First-principles data

- amorphous In-Ga-Zn oxide (In:Ga:Zn = 3:2:1), O atom (bonded to 1 In and 2 Ga; 2.78 Å from the defect) at an O vacancy holding two H (charge 0; as two H on metals; the missing O was bonded to 2 In and 2 Ga; nearest metals Ga at 1.6 Å, Ga at 1.9 Å, In at 2.9 Å, In at 3.4 Å and In at 3.5 Å): LAK on r²SCAN geometries (remark: such values missed their lab check; a learned potential made the glass; includes a lasting rearrangement of the glass) ¹⁷O quadrupole coupling C_Q (eQV_zz/h) 4.11 MHz
- amorphous In-Zn mixed oxide with a molar In-to-Zn ratio of 1:1, O atom (bonded to 3 In and 1 Zn; 3.41 Å from the defect) at interstitial H (charge -1; as H on metal; nearest metals Zn at 1.6 Å, In at 2.0 Å, Zn at 2.4 Å, Zn at 2.7 Å and Zn at 3.1 Å): LAK on r²SCAN geometries (remark: such values missed their lab check; a learned potential made the glass; usually not the lowest form at this charge; includes a lasting rearrangement of the glass; the sign means little, as η is near 1) ¹⁷O quadrupole coupling C_Q (eQV_zz/h) -1.13 MHz
- amorphous indium gallium zinc oxide with an atomic ratio of In:Ga:Zn = 2:1:3, O atom (of a hydroxyl; neighbours Zn at 2.10 Å (which has 4 O), In at 2.24 Å (6 O), In at 2.30 Å (6 O); H at 0.984 Å; 0.98 Å from the defect) at interstitial H (charge +1; as a hydroxyl; nearest metals Zn at 2.4 Å, Zn at 2.4 Å, In at 2.5 Å, In at 2.6 Å and In at 2.7 Å): HSE06 on r²SCAN geometries (remark: such values missed their lab check; a learned potential made the glass) ¹⁷O quadrupole coupling C_Q (eQV_zz/h) -5.42 MHz, EFG tensor asymmetry 0.59
- amorphous indium gallium zinc oxide with an atomic ratio of In:Ga:Zn = 5:1:6, O atom (bonded to 1 In and 3 Zn; 3.82 Å from the defect) at interstitial H (charge +1; as a hydroxyl; nearest metals Zn at 2.4 Å, In at 2.5 Å, In at 2.6 Å, In at 2.7 Å and In at 3.0 Å): DFT (r2SCAN) (remark: such values missed their lab check; a learned potential made the glass; the structure isn't a minimum in HSE06) ¹⁷O quadrupole coupling C_Q (eQV_zz/h) 2.45 MHz, EFG tensor asymmetry 0.48
- amorphous Ga-Zn mixed oxide with a molar Ga-to-Zn ratio of 2:1, O atom (bonded to 2 Ga and 1 Zn; 3.90 Å from the defect) at an O vacancy holding one H (charge +1; as H on metal; the missing O was bonded to 2 Ga and 1 Zn; nearest metals Ga at 1.9 Å, Zn at 2.0 Å, Ga at 2.5 Å, Ga at 2.5 Å and Zn at 3.5 Å): LAK on r²SCAN geometries (remark: such values missed their lab check; a learned potential made the glass; includes a lasting rearrangement of the glass) ¹⁷O quadrupole coupling C_Q (eQV_zz/h) 4.77 MHz
- amorphous In-Zn mixed oxide with a molar In-to-Zn ratio of 5:1, O atom (bonded to 3 In; 2.16 Å from the defect) at interstitial H (charge -1; as a hydroxyl; nearest metals In at 2.4 Å, Zn at 2.5 Å, In at 2.7 Å, In at 2.9 Å and In at 2.9 Å): DFT (r2SCAN) (remark: such values missed their lab check; a learned potential made the glass; it may ionize in a larger cell; metals trap two of the electrons, and in HSE06 such forms are almost never as stable as charge +1) ¹⁷O quadrupole coupling C_Q (eQV_zz/h) 4.58 MHz, EFG tensor asymmetry 0.34
- amorphous indium gallium zinc oxide with an atomic ratio of In:Ga:Zn = 1:4:1, O atom (bonded to 1 In, 1 Ga and 2 Zn; 3.13 Å from the defect) at an O vacancy (charge +2; the missing O was bonded to 1 In, 1 Ga and 1 Zn; nearest metals Ga at 2.0 Å, Zn at 2.3 Å, In at 2.8 Å, Ga at 3.1 Å and Zn at 3.1 Å): HSE06 on r²SCAN geometries (remark: such values missed their lab check; a learned potential made the glass; includes a lasting rearrangement of the glass) ¹⁷O quadrupole coupling C_Q (eQV_zz/h) 1.01 MHz
- amorphous Ga-Zn mixed oxide with a molar Ga-to-Zn ratio of 1:2, O atom (bonded to 4 Zn; 3.05 Å from the defect) at an O vacancy (charge 0; the missing O was bonded to 4 Zn; nearest metals Zn at 1.4 Å, Zn at 1.4 Å, Zn at 1.7 Å, Zn at 3.1 Å and Zn at 3.4 Å): DFT (r2SCAN) (remark: such values missed their lab check; a learned potential made the glass) ¹⁷O quadrupole coupling C_Q (eQV_zz/h) 1.54 MHz, EFG tensor asymmetry 0.54